First-principles data

ZrIrPdGa (space group I-4m2)
functional: r2SCAN
magnitude of CQ(Ir): 250 MHz
highest ν_NQR(Ir): 125 MHz
palladium electric field gradient (Vzz): -0.73 ×10²¹ V/m²
magnitude of CQ(Pd): 11.6 MHz
highest ν_NQR(Pd): 3.48 MHz

monoclinic RbAuZrS3 (space group P2_1/m, no. 11)
functional: r²SCAN+rVV10
magnitude of CQ(Au): 312 MHz
highest ν_NQR(Au): 157 MHz